First-principles data

Within PBEsol+U, Ba2CaRuFe2O9 (space group P-3m1, trigonal) (remark: doubtful: it includes the strain energy of another functional's geometry) is found to have an energy relative to the composition-weighted average of Ba3RuFe2O9 and Ca3RuFe2O9 in their P-3m1 forms of 9.554 meV per atom.